Simulation summary

[HSE06 on r²SCAN geometries] amorphous In-Ga-Zn oxide (In:Ga:Zn = 10:1:1), Ga atom (with a share of the trapped electrons; neighbours O at 1.85, 1.87 and 1.96 Å; nearest metal In at 2.70 Å; 1.87 Å from the defect) at an O vacancy holding one H (charge -1; as H on metal; the missing O was bonded to 3 In and 1 Ga; nearest metals In at 1.8 Å, Ga at 1.9 Å, In at 2.4 Å, In at 2.8 Å and In at 3.4 Å) (remark: such values missed their lab check; a learned potential made the glass; it may ionize in a larger cell; metals trap two of the electrons, and in HSE06 such forms are almost never as stable as charge +1; the sign means little, as η is near 1): gallium-71 quadrupolar coupling C_Q = 17.3 MHz, electric field gradient asymmetry parameter = 0.84
[LAK on r²SCAN geometries] amorphous In-Ga oxide (In:Ga = 2:1), Ga atom (neighbours O at 1.82, 1.85, 2.09 and 2.10 Å; H at 1.55 Å; nearest metal In at 3.20 Å; 1.55 Å from the defect) at an O vacancy holding one H (charge -1; as H on metal; the missing O was bonded to 1 In and 2 Ga; nearest metals Ga at 1.7 Å, Ga at 1.9 Å, In at 1.9 Å, In at 3.2 Å and In at 3.3 Å) (remark: such values missed their lab check; a learned potential made the glass; it may ionize in a larger cell; metals trap two of the electrons, and in HSE06 such forms are almost never as stable as charge +1): gallium-71 quadrupolar coupling C_Q = -34.0 MHz, electric field gradient asymmetry parameter = 0.78
[HSE06 on r²SCAN geometries] amorphous In-Ga-Zn oxide (In:Ga:Zn = 1:1:4), Ga atom (bonded to 5 O; 2.39 Å from the defect) at interstitial H (charge +1; as a hydroxyl; nearest metals Zn at 2.4 Å, Ga at 2.4 Å, Zn at 2.6 Å, In at 2.7 Å and Ga at 2.8 Å) (remark: such values missed their lab check; a learned potential made the glass; includes a lasting rearrangement of the glass): gallium-71 quadrupolar coupling C_Q = 9.2 MHz
[HSE06 on r²SCAN geometries] amorphous Ga-Zn-O with Ga:Zn = 1:2, Ga atom (bonded to 4 O; 3.84 Å from the defect) at an O vacancy with one H 2.8 Å away (charge -1; as H on metal; the missing O was bonded to 3 Ga; the metals nearest to the vacant site are Ga at 1.5 Å, Ga at 1.6 Å, Ga at 2.5 Å, Zn at 3.3 Å and Zn at 3.7 Å) (remark: such values missed their lab check; a learned potential made the glass; metals trap two of the electrons, and in HSE06 such forms are almost never as stable as charge +1): gallium-71 quadrupolar coupling C_Q = 24.2 MHz
[r2SCAN meta-GGA] amorphous In-Ga-O with In:Ga = 1:5, Ga atom (with a share of the trapped electrons; neighbours O at 1.89, 1.90 and 2.03 Å; nearest metal In at 2.62 Å; 2.48 Å from the defect) at interstitial H (charge -1; as a hydroxyl; nearest metals Ga at 2.5 Å, Ga at 2.5 Å, Ga at 2.6 Å, Ga at 2.6 Å and Ga at 3.0 Å) (remark: such values missed their lab check; a learned potential made the glass; metals trap two of the electrons, and in HSE06 such forms are almost never as stable as charge +1): gallium-71 quadrupolar coupling C_Q = 25.2 MHz, electric field gradient asymmetry parameter = 0.83
[LAK on r²SCAN geometries] amorphous Ga-Zn-O with Ga:Zn = 2:1, Ga atom (bonded to 4 O; 3.36 Å from the defect) at interstitial H (charge -1; as H on metal; nearest metals Zn at 1.7 Å, Ga at 1.7 Å, Ga at 3.2 Å, Ga at 3.3 Å and Ga at 3.4 Å) (remark: such values missed their lab check; a learned potential made the glass; usually not the lowest form at this charge; includes a lasting rearrangement of the glass): gallium-71 quadrupolar coupling C_Q = 23.8 MHz
[LAK on r²SCAN geometries] amorphous In-Ga-O with In:Ga = 1:2, Ga atom (bonded to 4 O; 3.26 Å from the defect) at an O vacancy holding two H (charge 0; as two H on metals; the missing O was bonded to 3 Ga; nearest metals Ga at 1.9 Å, Ga at 2.3 Å, Ga at 2.4 Å, Ga at 2.9 Å and Ga at 3.0 Å) (remark: such values missed their lab check; a learned potential made the glass; the sign means little, as η is near 1): gallium-71 quadrupolar coupling C_Q = 22.0 MHz
[r2SCAN meta-GGA] amorphous Ga-Zn-O with Ga:Zn = 1:1, Ga atom (bonded to 4 O; 2.77 Å from the defect) at interstitial H (charge -1; as a hydroxyl; nearest metals Zn at 2.3 Å, Zn at 2.5 Å, Zn at 2.6 Å, Zn at 2.6 Å and Ga at 2.8 Å) (remark: such values missed their lab check; a learned potential made the glass; metals trap two of the electrons; the sign means little, as η is near 1): gallium-71 quadrupolar coupling C_Q = -8.3 MHz, electric field gradient asymmetry parameter = 0.93
[r²SCAN with semicore states] non-crystalline Ga2O3, Ga atom (bonded to 5 O at 1.87 to 2.16 Å), quenched sample no. 7, free of defects (remark: such values missed their lab check; a learned potential made the glass): gallium-71 quadrupolar coupling C_Q = -21.9 MHz
[r2SCAN meta-GGA] amorphous Ga-Zn-O with Ga:Zn = 5:1, Ga atom (bonded to 5 O; 3.65 Å from the defect) at an O vacancy holding one H (charge +1; as H on metal; the missing O was bonded to 3 Ga; nearest metals Ga at 1.6 Å, Ga at 1.9 Å, Ga at 2.3 Å, Ga at 3.2 Å and Ga at 3.6 Å) (remark: such values missed their lab check; a learned potential made the glass; includes a lasting rearrangement of the glass): gallium-71 quadrupolar coupling C_Q = -22.4 MHz, electric field gradient asymmetry parameter = 0.60
[HSE06 on r²SCAN geometries] amorphous 5:1:3 indium-gallium-zinc oxide, Ga atom (bonded to 4 O; to 5 O without the defect; 3.56 Å from the defect) at an O vacancy holding one H (charge -1; as H on metal; the missing O was bonded to 2 In and 2 Zn; nearest metals In at 1.7 Å, In at 2.0 Å, Zn at 2.3 Å, Zn at 2.9 Å and Ga at 3.6 Å) (remark: such values missed their lab check; a learned potential made the glass; it may ionize in a larger cell; metals trap two of the electrons, and in HSE06 such forms are almost never as stable as charge +1): gallium-71 quadrupolar coupling C_Q = 9.4 MHz
[r2SCAN meta-GGA] amorphous 2:3:1 indium-gallium-zinc oxide, Ga atom (bonded to 5 O; 3.77 Å from the defect) at an O vacancy holding two H (charge 0; as two H on metals; the missing O was bonded to 1 In, 2 Ga and 1 Zn; nearest metals Ga at 2.0 Å, Ga at 2.2 Å, In at 2.3 Å, Zn at 2.8 Å and Ga at 3.4 Å) (remark: such values missed their lab check; a learned potential made the glass): gallium-71 quadrupolar coupling C_Q = 10.5 MHz, electric field gradient asymmetry parameter = 0.61
[LAK on r²SCAN geometries] amorphous In-Ga-Zn oxide (In:Ga:Zn = 3:2:1), Ga atom (bonded to 4 O at 1.82 to 1.88 Å), defect-free, quenched sample 8 (remark: such values missed their lab check; a learned potential made the glass; the sign means little, as η is near 1): gallium-71 quadrupolar coupling C_Q = 14.7 MHz
[r²SCAN with semicore states] amorphous 1:4:1 indium-gallium-zinc oxide, Ga atom (bonded to 4 O at 1.81 to 1.92 Å) (the higher in coupling of 2 such), quenched sample no. 3, free of defects (remark: such values missed their lab check; a learned potential made the glass): gallium-71 quadrupolar coupling C_Q = 27.9 MHz
[HSE06 on r²SCAN geometries] amorphous In-Ga-O with In:Ga = 3:1, Ga atom (neighbours O at 1.86, 1.87, 1.97 and 2.01 Å; H at 1.69 Å; nearest metal In at 3.19 Å; 1.69 Å from the defect) at an O vacancy holding one H (charge +1; as H on metal; the missing O was bonded to 3 In and 1 Ga; nearest metals Ga at 1.8 Å, In at 2.2 Å, In at 2.3 Å, In at 2.8 Å and Ga at 3.4 Å) (remark: such values missed their lab check; a learned potential made the glass): gallium-71 quadrupolar coupling C_Q = -18.7 MHz, electric field gradient asymmetry parameter = 0.87
[r2SCAN meta-GGA] amorphous 3:1:1 indium-gallium-zinc oxide, Ga atom (bonded to 4 O; 2.55 Å from the defect) at interstitial H (charge -1; as a hydroxyl; nearest metals Ga at 2.5 Å, In at 2.6 Å, In at 2.6 Å, Ga at 2.6 Å and In at 3.1 Å) (remark: such values missed their lab check; a learned potential made the glass; metals trap two of the electrons, and in HSE06 such forms are almost never as stable as charge +1; the sign means little, as η is near 1): gallium-71 quadrupolar coupling C_Q = -13.9 MHz, electric field gradient asymmetry parameter = 0.99
[r2SCAN meta-GGA] amorphous In-Ga-Zn oxide (In:Ga:Zn = 1:1:2), Ga atom (bonded to 4 O; 3.99 Å from the defect) at an O vacancy holding one H (charge +1; as H on metal; the missing O was bonded to 1 Ga and 3 Zn; nearest metals Zn at 1.8 Å, Zn at 1.8 Å, Zn at 2.2 Å, Ga at 2.7 Å and Zn at 3.3 Å) (remark: such values missed their lab check; a learned potential made the glass; the sign means little, as η is near 1): gallium-71 quadrupolar coupling C_Q = -12.3 MHz, electric field gradient asymmetry parameter = 0.98
[HSE06 on r²SCAN geometries] amorphous 1:2:1 indium-gallium-zinc oxide, Ga atom (bonded to 4 O; 3.94 Å from the defect) at an O vacancy holding one H (charge -1; as H on metal; the missing O was bonded to 1 In, 1 Ga and 1 Zn; nearest metals Ga at 1.8 Å, Zn at 2.1 Å, In at 2.6 Å, Zn at 3.0 Å and Ga at 3.2 Å) (remark: such values missed their lab check; a learned potential made the glass; it may ionize in a larger cell; metals trap two of the electrons, and in HSE06 such forms are almost never as stable as charge +1): gallium-71 quadrupolar coupling C_Q = 20.1 MHz
[LAK on r²SCAN geometries] amorphous Ga-Zn-O with Ga:Zn = 1:5, Ga atom (bonded to 4 O at 1.81 to 1.93 Å), quenched sample no. 3, free of defects (remark: such values missed their lab check; a learned potential made the glass): gallium-71 quadrupolar coupling C_Q = -19.9 MHz
[LAK on r²SCAN geometries] amorphous In-Ga-Zn oxide (In:Ga:Zn = 1:3:6), Ga atom (bonded to 4 O; 3.51 Å from the defect) at an O vacancy holding one H (charge +1; as H on metal; the missing O was bonded to 1 In, 1 Ga and 2 Zn; nearest metals Zn at 1.9 Å, Zn at 2.0 Å, Ga at 2.4 Å, In at 2.4 Å and Zn at 2.9 Å) (remark: such values missed their lab check; a learned potential made the glass; the sign means little, as η is near 1): gallium-71 quadrupolar coupling C_Q = -10.6 MHz
[r2SCAN meta-GGA] amorphous InGaZnO4 quenched at 3 K/ps, Ga atom (with a share of the trapped electrons; neighbours O at 1.83, 1.84 and 1.93 Å; nearest metal Ga at 2.35 Å; 1.66 Å from the defect) at an O vacancy holding one H (charge -1; as H on metal; the missing O was bonded to 3 Ga; nearest metals Ga at 1.7 Å, Ga at 2.0 Å, Ga at 2.2 Å, Ga at 3.0 Å and Zn at 3.3 Å) (remark: such values missed their lab check; a learned potential made the glass; metals trap two of the electrons, and in HSE06 such forms are almost never as stable as charge +1): gallium-71 quadrupolar coupling C_Q = 18.5 MHz, electric field gradient asymmetry parameter = 0.70
[HSE06 on r²SCAN geometries] amorphous In-Ga-O with In:Ga = 1:1, Ga atom (bonded to 4 O; 2.36 Å from the defect) at interstitial H (charge -1; as a hydroxyl; nearest metals Ga at 2.4 Å, In at 2.7 Å, In at 2.8 Å, Ga at 3.0 Å and Ga at 3.1 Å) (remark: such values missed their lab check; a learned potential made the glass; it may ionize in a larger cell; metals trap two of the electrons, and in HSE06 such forms are almost never as stable as charge +1): gallium-71 quadrupolar coupling C_Q = 26.6 MHz
[r²SCAN with semicore states] amorphous 2:1:3 indium-gallium-zinc oxide, Ga atom (bonded to 4 O at 1.81 to 1.97 Å), quenched sample no. 7, free of defects (remark: such values missed their lab check; a learned potential made the glass; the sign means little, as η is near 1): gallium-71 quadrupolar coupling C_Q = 24.4 MHz